Calculated properties

Formula & Space group & Method & Electron deformation potential [eV] \\
\hline
monoclinic Zn2Si2AsP3 & C2 & strained cells' levels (r2SCAN, without spin-orbit coupling) & 1.9 \\